DFT results

compound; space group; case; functional; remark; result
Ni3AuIn2; P-6m2; neutral In vacancy (9-fold site), 36-atom cell; LDA; -; DOS near E_F (about ±0.4 eV) 0.931 states/eV per atom
tetragonal AlRu₂Sc₃(110); #123; slab thickness = 6.9 Å; r2SCAN; -; DOS near E_F (about ±0.2 eV) 0.780 states/eV per atom
tetragonal Be₂SrN₂(101); #140; slab thickness = 8.9 Å; r2SCAN; -; ionisation energy 3.80 eV
CoO₈Cl₂; -; two-dimensional crystal; HSE06; -; "calculated maximum gap around the Fermi energy 4.917 eV; calculated occupied-unoccupied gap 4.917 eV; maximum site-projected spin moment 2.723 μ_B"
VCr2Mn; I4/mmm; (100) surface, 6.0 Å film; r2SCAN; doubtful; total magnetic moment per atom 0.17 Bohr magnetons per atom
monoclinic SnV₂TaS₈; #10; aluminum substitutional on vanadium (site 2 of 2), sublattice concentration 1/4; PBEsol+DMFT; -; "highest long-lived on-site d-electron moment in the paramagnetic (PM) phase 1.864 μ_B; max. instantaneous d moment 2.328 μ_B"
cubic RhVSb; #216; -; optPBE-vdW; -; "DOS near E_F (about ±0.4 eV) 0.955 states/eV per atom; degree of spin polarisation around E_F 88.54 %; maximum site-projected spin moment 1.112 μ_B"
CoCuO3; R-3; (11-20) surface, 7.2 Å film; r2SCAN; doubtful: the cell isn't fully relaxed; workfunction 6.28 eV
orthorhombic TaLaN₂O; #26; -; MACE-MPA-0 (machine-learned potential); without LO-TO splitting; highest Γ-point phonon frequency 879 1/cm
wurtzite-stannite Cu₂MgSiSe₄; -; sulfur substitutional on selenium (site 1 of 3), sublattice concentration 1/16; r2SCAN; -; ΔE_sub -0.41 eV
monoclinic AsSe₂; #5; -; HSE06+D3; -; calculated VBM–CBM gap 1.91 eV
trigonal PtIrSr₆; #163; neutral strontium-on-platinum antisite, 32-atom supercell; LDA; -; DOS near E_F (about ±0.4 eV) 0.585 states/eV per atom
LaRuSn; C2/m; (001) surface, 5.0 Å film; HSE06; -; ionisation energy 2.83 eV
orthorhombic Al₂SSe₂(110); #44; slab thickness = 10.8 Å; PBEsol; -; ionisation energy 6.35 eV
tetragonal CrMoNb₆(100); #139; slab thickness = 6.8 Å; PBEsol; -; calculated VBM–CBM gap 0.00 eV
AlNb₂C MAX phase; -; beryllium substitutional on aluminum, sublattice concentration 1/8; PBEsol; -; ΔE_sub 1.37 eV